DFT results

BiCaRbCl6 [P-31c] / r2SCAN+rVV10 / E_above_hull 26 meV/atom / cohesive energy 3.50 eV/atom / crystal density 3.05 g cm⁻³ / spin-orbit-corrected formation energy per atom -1.956 eV/atom
Zn5Rh2Ca5 [C2/m] / r2SCAN / average Bader volume per Ca atom 15.3 Å^3 / average Bader volume per Rh atom 28.8 Å^3 / average Bader volume per Zn atom 29.0 Å^3
AlK2CsO3 [C2/m] / r2SCAN / shortest Al–O distance 1.76 Å / shortest K–O distance 2.67 Å / shortest Cs–O distance 3.01 Å
AlInSc2 [Pmmm] / r2SCAN / volume-normalized absorption cross section of a small nanosphere in water (400–700 nm) 15 μm²/μm³ / volume-normalized absorption cross section of a small nanosphere in water (700–1350 nm) 6.9 μm²/μm³
C8H10BrN3O2 [Cc] / r2SCAN+rVV10 / C44 4.6 GPa / C55 7.3 GPa / C66 3.0 GPa / C15 -3.3 GPa / C25 -1.1 GPa / C35 -0.7 GPa
Hf3RuIr2 [Cmmm], 193Ir Mössbauer spectrum / r2SCAN / average Mössbauer isomer shift (IS) referenced to iridium metal 1.38 mm/s
CuPd2Ni8 [P-1] / r2SCAN / Ni 3d PDOS per atom integrated over occupied states 8.8 / nickel 3d band centre (filled states only, Fermi level at zero) -2.15 eV / Pd 4d PDOS per atom integrated over occupied states 9.3 / palladium 4d band centre (filled states only, Fermi level at zero) -3.62 eV / Cu 3d PDOS per atom integrated over occupied states 9.7 / copper 3d band centre (filled states only, Fermi level at zero) -2.89 eV
Zn3Mg2Ca4 [C2/m] / r2SCAN / lightness in the CIE L*a*b* color space 85 / a* 4 / CIELAB b* 9 / chroma in the CIE L*a*b* colour space 10